First-principles data

[PBEsol on HSE06 geometries] wurtzite aluminum nitride (P6₃mc), germanium substitutional on aluminum next to a vacancy on the aluminum sublattice (Ge_Al–V_Al), charge +1, spin 3/2, about Cs symmetry, nucleus: Al with 4 N at 1.87 to 1.89 Å, 1.88 Å from the atom with the most spin, mean of 2 alike (remark: the isotropic part lacks core polarization): ²⁷Al isotropic hyperfine coupling constant = -7.90 MHz, ²⁷Al dipolar hyperfine coupling b (A∥ = a_iso + 2b) = 0.34 MHz
[PBEsol on HSE06 geometries] alpha-aluminum oxide, tantalum interstitial (Taᵢ), charge +1, spin 1, about S6 symmetry, nucleus: Al with 6 O at 1.79 to 2.23 Å, 2.3 Å from the atom with the most spin, mean of 2 alike (remark: the isotropic part lacks core polarization): ²⁷Al isotropic hyperfine coupling constant = -23.8 MHz, ²⁷Al dipolar hyperfine coupling b (A∥ = a_iso + 2b) = 0.34 MHz